HSE06 run on Fe2Al [I41/amd], (110) surface, 7.6 Å film (remark: doubtful: it includes the strain energy of another functional's geometry) finished: surface energy = 2.04 J/m2
HSE06 run on Hf₂MoO₆ [P1̄, no. 2], vanadium replacing Mo, 1 in 4 (remark: doubtful) finished: computed widest gap near the Fermi level = 1.066 eV
optPBE-vdW run on HfRh₄Zn₂Si [P4/mmm, no. 123] finished: density of states within about 0.4 eV of the Fermi level = 0.249 states/eV per atom
r²SCAN run on Y₄Zn₃Sn [R3̄m, no. 166] finished: lattice constant a = 5.096 Å, lattice constant c = 25.24 Å, density = 5.884 g/cm³, mean distance to the nearest neighbour = 3.014 Å, shortest distance between two atoms = 2.948 Å
r²SCAN run on Sc₄Pd₂Ag [R3̄m, no. 166] finished: lattice constant a = 4.681 Å, lattice constant c = 22.38 Å, density = 5.871 g/cm³, mean distance to the nearest neighbour = 2.791 Å, shortest distance between two atoms = 2.760 Å
AM05 run on Ga₃NPAs [Imm2, no. 44], (010) surface, 7.4 Å film finished: electron affinity = 4.50 eV
HSE06 run on La₅RuTe₄ [I4/m, no. 87], (001) surface, 12.8 Å film finished: computed band gap = 0.00 eV
HSE06 run on Ta₂Mn [I4/mmm, no. 139], V_{Ta}× center, 27-atom cell finished: density of states within about 0.4 eV of the Fermi level = 0.498 states/eV per atom
HSE06 run on Pd₂InAl [P4/mmm, no. 123] (remark: doubtful: it includes the strain energy of another functional's geometry) finished: energy of formation = -0.89 eV/atom
HSE06 run on Ni2SnSb [Pmmn], Cd substituting for Sb, 1 in 8 finished: density of states within about 0.4 eV of the Fermi level = 0.364 states/eV per atom
HSE06 run on Mg₂PbF₆ [P3̄1m, no. 162] finished: computed widest gap near the Fermi level = 6.748 eV, computed gap between filled and empty levels = 6.748 eV
HSE06 run on Mn2RuSn [F-43m], (110) surface, 4.3 Å film (remark: doubtful: it includes the strain energy of another functional's geometry) finished: surface energy = 0.97 J/m2